compound; space group; case; theory; magnetic moment [μB/atom]
Gd4CoPb8; Pmm2; -; PBE+U; 2.2
strontium vanadium aluminum oxide (Sr3V2AlO9); Cm; -; PBE+U; 0.1
WVS3Te; P3m1; -; PBE+D3(BJ); 0.1
titanium iron telluride (TiFeTe4); P2/m; -3% (100) biaxial strain; rVV10; 0.0